{"compound": "gas-phase complex formed between MoF₆ and HN(CH₃)₂ before protolysis releases HF and leaves Mo(N(CH₃)₂)F₅", "system": "singlet state", "method": "PW6B95-D3(BJ)//ωB97X-D3(BJ)", "remark": "not checked against measurements", "H(298 K) − ΣH(free reactants, 298 K) [kJ mol⁻¹]": -78.4}
{"compound": "product complex for the gas-phase ligand-exchange reaction GaF₃ + AlI₃ → GaF₂I + AlFI₂", "system": "singlet state", "method": "ωB97M-V//ωB97X-D3(BJ)", "remark": "not checked against measurements", "H(298 K) − ΣH(free reactants, 298 K) [kJ mol⁻¹]": -267.7}
{"compound": "product complex for the gas-phase ligand-exchange reaction IrCl(CO)₃ + Zn(C₂H₅)₂ → Ir(C₂H₅)(CO)₃ + Zn(C₂H₅)Cl", "system": "singlet state", "method": "PW6B95-D3(BJ)//ωB97X-D3(BJ)", "remark": "not checked against measurements", "H(298 K) − ΣH(free reactants, 298 K) [kJ mol⁻¹]": -98.1}
{"compound": "product complex for the gas-phase ligand-exchange reaction CuCl + SiH₂I₂ → CuI + SiH₂ClI", "system": "singlet state", "method": "ωB97M-V//ωB97X-D3(BJ)", "remark": "not checked against measurements", "H(298 K) − ΣH(free reactants, 298 K) [kJ mol⁻¹]": -141.3}
{"compound": "intermediate of the gas-phase ligand exchange Ni(CH2CHCH2)Cp + Al(CH3)3 → Ni(CH2CHCH2)(CH3) + Al(CH3)2Cp", "system": "in the singlet state, with the new bonds and those yet to be cleaved", "method": "ωB97M-V//ωB97X-D3(BJ)", "remark": "not checked against measurements", "H(298 K) − ΣH(free reactants, 298 K) [kJ mol⁻¹]": -15.5}
{"compound": "gas-phase CuCl···Zn(C₂H₅)₂ adduct formed prior to ligand exchange to Cu(C₂H₅) and Zn(C₂H₅)Cl", "system": "singlet state", "method": "r²SCAN-D4//ωB97X-D3(BJ)", "remark": "not checked against measurements", "H(298 K) − ΣH(free reactants, 298 K) [kJ mol⁻¹]": -168.5}
{"compound": "reactant complex of the gas-phase protolysis CuCl + CH3CH(CH3)OH → Cu(CH3CH(CH3)O) + HCl", "system": "singlet state", "method": "PW6B95-D3(BJ)//ωB97X-D3(BJ)", "remark": "not checked against measurements", "H(298 K) − ΣH(free reactants, 298 K) [kJ mol⁻¹]": -124.9}
{"compound": "intermediate in the gas-phase formation of ScHBr₂ and Al(CH₃)₂Br from ScBr₃ and AlH(CH₃)₂ via ligand exchange", "system": "in the singlet state, with the new bonds and those yet to be cleaved", "method": "PW6B95-D3(BJ)//ωB97X-D3(BJ)", "remark": "not checked against measurements", "H(298 K) − ΣH(free reactants, 298 K) [kJ mol⁻¹]": -155.1}
{"compound": "intermediate in the gas-phase formation of TiBr₃Cl and BBrCl₂ from TiBr₄ and BCl₃ via ligand exchange", "system": "in the singlet state, with the new bonds and those yet to be cleaved", "method": "PW6B95-D3(BJ)//ωB97X-D3(BJ)", "remark": "not checked against measurements", "H(298 K) − ΣH(free reactants, 298 K) [kJ mol⁻¹]": 34.3}
{"compound": "an intermediate of the gas-phase ligand exchange NiCl2 + Al(CH3)3 → Ni(CH3)Cl + Al(CH3)2Cl", "system": "triplet, with both the old and the new bonds", "method": "PBE0-D3(BJ)//ωB97X-D3(BJ) (ωB97X-V for some structures)", "remark": "not checked against measurements", "H(298 K) − ΣH(free reactants, 298 K) [kJ mol⁻¹]": -145.8}
{"compound": "the reactant complex of the gas-phase abstraction ZnCl2 + SiCl3 → ZnCl + SiCl4", "system": "doublet", "method": "r²SCAN-D4//ωB97X-D3(BJ)", "remark": "not checked against measurements", "H(298 K) − ΣH(free reactants, 298 K) [kJ mol⁻¹]": -22.5}
{"compound": "an intermediate of the gas-phase reaction HN(CH3)2 + SiCl(OSiH3)3 → HCl + Si(OSiH3)3(N(CH3)2)", "system": "singlet, whose only reacting bonds are the old H-N and the new Si-N; second reactant: a molecular model of a chloride; surface modeled: silica", "method": "PW6B95-D3(BJ)//ωB97X-D3(BJ)", "remark": "not checked against measurements", "H(298 K) − ΣH(free reactants, 298 K) [kJ mol⁻¹]": -15.9}
{"compound": "pre-reaction complex of the gas-phase protolysis BBr₃ + HCOOH → BBr₂OCHO + HBr", "system": "singlet state", "method": "ωB97M-V//ωB97X-D3(BJ)", "remark": "not checked against measurements", "H(298 K) − ΣH(free reactants, 298 K) [kJ mol⁻¹]": -50.1}
{"compound": "product complex for the gas-phase ligand-exchange reaction InCl₃ + AlH₃ → InHCl₂ + AlH₂Cl", "system": "singlet state", "method": "PBE0-D3(BJ)//ωB97X-D3(BJ)", "remark": "not checked against measurements", "H(298 K) − ΣH(free reactants, 298 K) [kJ mol⁻¹]": -209.3}
{"compound": "intermediate in the gas-phase formation of MoOCl₃I and AlClI₂ from MoOCl₄ and AlI₃ via ligand exchange", "system": "in the singlet state, with the new bonds and those yet to be cleaved", "method": "PW6B95-D3(BJ)//ωB97X-D3(BJ)", "remark": "not checked against measurements", "H(298 K) − ΣH(free reactants, 298 K) [kJ mol⁻¹]": -79.8}
{"compound": "reactant complex of the gas-phase abstraction Ir(EtCp)(cod) + CH3 → Ir(cyclo[C(CH2CH2)CHCHCHCH])(cod) + CH4", "system": "doublet; cod: 1,5-cyclooctadiene", "method": "PW6B95-D3(BJ)//ωB97X-D3(BJ)", "remark": "not checked against measurements", "H(298 K) − ΣH(free reactants, 298 K) [kJ mol⁻¹]": -2.6}
{"compound": "the product complex of the gas-phase ligand exchange ReCl5 + AlH3 → ReHCl4 + AlH2Cl", "system": "triplet", "method": "r²SCAN-D4//ωB97X-D3(BJ)", "remark": "not checked against measurements; strong spin-orbit coupling is left out", "H(298 K) − ΣH(free reactants, 298 K) [kJ mol⁻¹]": -274.1}
{"compound": "intermediate in the gas-phase formation of MoH(O)₂Cl and AlH₂Cl from MoO₂Cl₂ and AlH₃ via ligand exchange", "system": "in the singlet state, with the new bonds and those yet to be cleaved", "method": "PBE0-D3(BJ)//ωB97X-D3(BJ)", "remark": "not checked against measurements", "H(298 K) − ΣH(free reactants, 298 K) [kJ mol⁻¹]": -95.8}
{"compound": "product complex for the gas-phase ligand-exchange reaction MoOF₄ + SiH(CH₃)₃ → MoH(O)F₃ + SiF(CH₃)₃", "system": "singlet state", "method": "r²SCAN-D4//ωB97X-D3(BJ)", "remark": "not checked against measurements", "H(298 K) − ΣH(free reactants, 298 K) [kJ mol⁻¹]": -65.1}
{"compound": "reactant complex of the gas-phase abstraction Ni(dmap)2 + OH → Ni(CH3N(CH3)CHCH(CH3)O)(dmap) + H2O", "system": "doublet; dmap: 1-dimethylamino-2-propoxide", "method": "PW6B95-D3(BJ)//ωB97X-D3(BJ)", "remark": "not checked against measurements", "H(298 K) − ΣH(free reactants, 298 K) [kJ mol⁻¹]": -140.2}
{"compound": "gas-phase complex formed between Zn(C₂H₅)₂ and (CH₃)₂NNH₂ before protolysis releases C₂H₆ and leaves Zn(CH₃N(CH₃)NH)(C₂H₅)", "system": "singlet state", "method": "PBE0-D3(BJ)//ωB97X-D3(BJ)", "remark": "not checked against measurements", "H(298 K) − ΣH(free reactants, 298 K) [kJ mol⁻¹]": -43.1}
{"compound": "product complex for the gas-phase ligand-exchange reaction SiCl(CH₃)₃ + AlH₃ → SiH(CH₃)₃ + AlH₂Cl", "system": "singlet state", "method": "PBE0-D3(BJ)//ωB97X-D3(BJ)", "remark": "not checked against measurements", "H(298 K) − ΣH(free reactants, 298 K) [kJ mol⁻¹]": -97.4}
{"compound": "reactant complex of the gas-phase abstraction Ru(acac)2(CO)2 + H → Ru(CH3C(O)CHC(CH2)O)(acac)(CO)2 + H2", "system": "doublet; acac: acetylacetonate", "method": "ωB97M-V//ωB97X-D3(BJ)", "remark": "not checked against measurements", "H(298 K) − ΣH(free reactants, 298 K) [kJ mol⁻¹]": 0.6}
{"compound": "an intermediate of the gas-phase ligand exchange TaI5 + AlCl3 → TaClI4 + AlCl2I", "system": "singlet, with both the old and the new bonds", "method": "ωB97M-V//ωB97X-D3(BJ)", "remark": "not checked against measurements", "H(298 K) − ΣH(free reactants, 298 K) [kJ mol⁻¹]": -91.9}
{"compound": "product complex of the gas-phase ligand exchange Rh(C2H4)2(acac) + Al(CH3)3 → Rh(C2H4)2(CH3) + Al(acac)(CH3)2", "system": "singlet; acac: acetylacetonate", "method": "ωB97M-V//ωB97X-D3(BJ)", "remark": "not checked against measurements", "H(298 K) − ΣH(free reactants, 298 K) [kJ mol⁻¹]": -144.9}
{"compound": "reactant-side complex along the gas-phase abstraction path from WCl₆ + SiCl₃ to WCl₅ + SiCl₄", "system": "in the doublet electronic state", "method": "ωB97M-V//ωB97X-D3(BJ)", "remark": "not checked against measurements; strong spin-orbit coupling is left out", "H(298 K) − ΣH(free reactants, 298 K) [kJ mol⁻¹]": -11.5}
{"compound": "the reactant complex of the gas-phase ligand exchange Ru(C2H5)Cp(CO)2 + AlH(CH3)2 → RuHCp(CO)2 + Al(C2H5)(CH3)2", "system": "singlet", "method": "PW6B95-D3(BJ)//ωB97X-D3(BJ)", "remark": "not checked against measurements", "H(298 K) − ΣH(free reactants, 298 K) [kJ mol⁻¹]": -25.0}
{"compound": "product complex of the gas-phase ligand exchange Ir(acac)(cod) + SiH2Cl2 → Ir(cod)Cl + SiH2ClOC(CH3)(CHC(CH3)(O))", "system": "singlet; acac: acetylacetonate, cod: 1,5-cyclooctadiene", "method": "ωB97M-V//ωB97X-D3(BJ)", "remark": "not checked against measurements", "H(298 K) − ΣH(free reactants, 298 K) [kJ mol⁻¹]": -45.0}
{"compound": "the reactant complex of the gas-phase ligand exchange MoF6 + Al(CH3)3 → Mo(CH3)F5 + Al(CH3)2F", "system": "singlet", "method": "r²SCAN-D4//ωB97X-D3(BJ)", "remark": "not checked against measurements", "H(298 K) − ΣH(free reactants, 298 K) [kJ mol⁻¹]": -27.0}
{"compound": "reactant complex of the gas-phase abstraction Ni(EtCp)2 + H → Ni(cyclo[C(CH2CH2)CHCHCHCH])(EtCp) + H2", "system": "in the doublet electronic state", "method": "PBE0-D3(BJ)//ωB97X-D3(BJ)", "remark": "not checked against measurements", "H(298 K) − ΣH(free reactants, 298 K) [kJ mol⁻¹]": -78.5}
{"compound": "intermediate of the gas-phase ligand exchange Mo(CH2CHCH2)Cp(CO)2 + Al(CH3)3 → Mo(CH2CHCH2)(CH3)(CO)2 + Al(CH3)2Cp", "system": "in the singlet state, with the new bonds and those yet to be cleaved", "method": "PBE0-D3(BJ)//ωB97X-D3(BJ)", "remark": "not checked against measurements", "H(298 K) − ΣH(free reactants, 298 K) [kJ mol⁻¹]": 79.0}
{"compound": "MoCl₄···SiH₄ precursor complex on the gas-phase oxidative-addition pathway to MoH(SiH₃)Cl₄", "system": "2S+1 = 3", "method": "PBE0-D3(BJ)//ωB97X-D3(BJ)", "remark": "not checked against measurements", "H(298 K) − ΣH(free reactants, 298 K) [kJ mol⁻¹]": -11.0}